Simulation summary

We ran HSE06 + spin-orbit coupling on SnGeTe2 (R3m) and found that its undoped conductivity over relaxation time (a, 300 K) is 0.92 ×10¹⁸ per Ω m s, its undoped conductivity over relaxation time (a, 600 K) is 4.0 ×10¹⁸ per Ω m s, its undoped conductivity over relaxation time (a, 900 K) is 8.7 ×10¹⁸ per Ω m s, its undoped conductivity over relaxation time (c, 300 K) is 0.75 ×10¹⁸ per Ω m s, its undoped conductivity over relaxation time (c, 600 K) is 3.2 ×10¹⁸ per Ω m s and its undoped conductivity over relaxation time (c, 900 K) is 6.9 ×10¹⁸ per Ω m s.
When Cu2CoO3 (Pmmn) (at a temperature of 300 K) is calculated with r2SCAN+U, the lattice thermal conductivity (a) is 18 W/(m K), the lattice thermal conductivity (b) is 16 W/(m K) and the lattice thermal conductivity (c) is 8.7 W/(m K).
When hole carriers in CsCdAuS2 (Cmme) is calculated with HSE06 + spin-orbit coupling, the Seebeck coefficient at 600 K (doping 1e+18 per cm³) is 640 μV/K, the Seebeck coefficient at 600 K (doping 1e+19 per cm³) is 443 μV/K, the Seebeck coefficient at 600 K (doping 1e+20 per cm³) is 260 μV/K and the Seebeck coefficient at 600 K (doping 1e+21 per cm³) is 111 μV/K.
When In2Se5 (Cc) is calculated with r2SCAN and r2SCAN+rVV10, the electronic permittivity is 7.71, the ionic permittivity is 5.09, the refractive index is 2.78, the birefringence is 0.143, the reflectance below the gap is 0.221 and the electronic polarisability is 32.0 Å³ per formula unit.